Task: estimate the HSE06 ΔSCF on r2SCAN geometries result for the ($\mathrm{Ga_{Ge}}$ + $\mathrm{Si_{Ge}}$) complex in diamond-cubic Ge (Fd$\bar{3}$m) (at the measured lattice, charge -1, atom: Ga with 1 Si at 2.38 Å and 3 Ge at 2.43 Å, part of the defect) (remark: such values missed their lab check, which had only other elements; one k-point can split like atoms by about 0.3 eV).
Answer: Ga 2p core-level binding energy shift relative to substitutional Ga on the Ge site in charge state -1 -0.02 eV

Q: What does RPBE on rescaled r2SCAN geometries give for interstitial F ($\mathrm{F_{i}}$) diffusion in MoC (P$\bar{6}$m2) (F kicks out C and takes its lattice site en route) (remark: not checked against measurements)?
A: The migration barrier for 3D diffusion without ZPE correction is 2.41 eV and the 3D diffusion barrier with r2SCAN zero-point correction is 2.41 eV.

Q: What does ωB97X-D3(BJ) give for the transition state for gas-phase ligand exchange between InF3 and SiCl4 to give InClF2 and SiCl3F (singlet path)?
A: The d(In–F) of the breaking bond is 2.00 Å, the Mayer bond order (MBO) of the In–F bond being broken is 0.58, the d(Si–Cl) of the breaking bond is 2.15 Å, the Mayer bond order (MBO) of the Si–Cl bond being broken is 0.91, the length of the developing indium–chlorine bond is 2.54 Å and the Mayer bond order of the forming In-Cl bond is 0.40.

Q: What does DFT-HSE06 give for the ($\mathrm{C_{O}}$ + $\mathrm{Ti_{Ga}}$) complex in beta-Ga$_{2}$O$_{3}$ (charge 0, spin 1/2, on the Ga site with 6 O at a mean 2.00 Å and the O site with 3 Ga at a mean 1.87 Å, about Cs symmetry, nucleus: Ga with 3 O at 1.86 to 1.89 Å and 1 C at 1.89 Å, 1.89 Å from the atom with the most spin, mean of 2 alike) (remark: this charge is never the stable one; the isotropic part lacks core polarization)?
A: The smallest-magnitude principal value of the ⁶⁹Ga hyperfine tensor is -115 MHz, the intermediate-magnitude principal value of the ⁶⁹Ga hyperfine tensor is -125 MHz and the largest-magnitude principal value of the ⁶⁹Ga hyperfine tensor is -129 MHz.

Q: What does DFT-r2SCAN give for an In atom (with a share of the trapped electrons; neighbours O at 2.13, 2.15, 2.18 and 2.20 Å; nearest metal In at 2.81 Å; 4.08 Å from the defect) at interstitial H (charge -1; as a hydroxyl; nearest metals In at 2.4 Å, In at 2.5 Å, In at 2.6 Å, Zn at 2.6 Å and In at 2.9 Å) in indium zinc oxide (amorphous, 2 In per 1 Zn) (remark: such values missed their lab check, which had only other elements; a learned potential made the glass; the structure isn't a minimum in HSE06; it may ionize in a larger cell; metals trap two of the electrons, and in HSE06 such forms are almost never as stable as charge +1; includes a lasting rearrangement of the glass)?
A: The ¹¹⁵In quadrupolar coupling constant C_Q is 201 MHz and the quadrupolar asymmetry is 0.31.

Task: estimate the HSE06 on r2SCAN geometries result for Zn$_{2}$SnO$_{4}$ (P$_{4122}$) doped with 1.5×10^21 cm^-3 Mo on Sn sites (12.5% substitution) (periodic dopants in charge state q = 0, undoped lattice parameters from r2SCAN, w/o SOC) (remark: not checked against measurements).
Answer: theoretical mean energy of the majority-spin Mo d level in the gap relative to the VBM 1.79 eV, theoretical bottom of the Mo d level in the majority-spin channel within the bandgap, relative to the valence band maximum 1.70 eV, theoretical top of the majority-spin-channel Mo d defect band in the gap, referenced to the VBM 1.88 eV, occupation of the Mo d level in the gap, majority spin 100 % and share on Mo of the majority-spin Mo d level in the gap 71 %

Task: estimate the DFT-PBEsol result for Os_Ir at the 60° 1/2⟨110⟩ dislocation in Ir (Fm$\bar{3}$m) (b = 1/2⟨110⟩, line direction ⟨110⟩, slip plane (111), defect spacing of 8.1 Å along the line) (remark: the same calculation in r2SCAN missed its lab check in other metals).
Answer: defect–dislocation interaction energy, with attraction counted as positive 0.05 eV

Task: estimate the PBEsol at r2SCAN's lattice result for the ($\mathrm{N_{As}}$ + $\mathrm{Se_{As}}$) complex in zinc blende GaAs (F$\bar{4}$3m) (charge +1, Cs symmetry, local vibrational mode: the 2nd highest of 3).
Answer: vibrational wavenumber in the harmonic approximation using a cell with 64 sites and a single k point 446 cm^-1

Q: What does RPBE//rev-vdW-DF2 give for the reaction Hf(HN(CH3)2)(N(CH3)2)3(NH)* → Hf(N(CH3)2)3(NH)* + HN(CH3)2* on Hf/N-terminated HfN(100) (remark: this method puts whole depositions too far uphill)?
A: The ΔE$_{rxn}$ (species adsorbed separately) is -0.98 eV.

Task: estimate the DFT-PBEsol result for the band of the O-H stretch of hydrogen-bonded OH bonded to Si (the 2nd highest in wavenumber of 4 such; one mode per cell) at the reacting site before the step Si-O-H* + HfCl4 → Si-O-HfCl3* + HCl (earlier: SiCl4 binds at O-H and loses Cl as HCl, then H2O replaces the grafted group's Cl with OH, releasing HCl (three times)) on low-cristobalite SiO$_{2}$(101) (single-silanol coverage: 4.9 nm⁻²) (1.6 nm² surface cell) (remark: such values missed their lab check in r2SCAN+rVV10).
Answer: harmonic wavenumber 3317 cm^-1

Task: estimate the DFT-HSE06 result for the ($\mathrm{Sc_{Si}}$ + $\mathrm{V_{C}}$) complex in 4H-SiC (4H polytype, charge 0, spin 1/2, on the hexagonal site of C and the quasi-cubic site of Si, about Cs symmetry, nucleus: Si with 4 C at 1.88 to 1.89 Å, 3.01 Å from the atom with the most spin, mean of 2 alike).
Answer: ∫(ρ↑ − ρ↓) dV over the atom's Voronoi cell 0.012 electrons, l = 0 projected spin population in the atom's PAW sphere 0.002 electrons, local p-channel spin population (PAW-sphere projection) 0.004 electrons and integrated d spin density inside the atomic PAW sphere 0.002 electrons

Task: estimate the RPBE//rev-vdW-DF2 result for the reaction (CH3)3CNH2* → CH3C(CH2)(CH3)NH2* + H* on Ru(0001) precovered with 1.9 chd per nm² (1.59 nm² cell, chd: 1,3-cyclohexadiene) (remark: any barrier to entering the layer is left out).
Answer: transition-state energy relative to the gas-phase reactant 1.24 eV